Computed values

We ran DFT-r2SCAN on Ce3Zr5O16(111) surface in C222 and found that its surface energy is 1.2 J/m2.
We ran DFT-r2SCAN on ordered Ba0.875Ca0.125W2O9Te in Cm and found that its formation energy is -2.3 eV/atom.
When K2ZnCl4 in Pnma is calculated with DFT-HSE06, the calculated band gap is 6.0 eV.
When Li2PtSn2 in I4_1/amd is calculated with r2SCAN+rVV10, the formation energy is -0.6 eV/atom.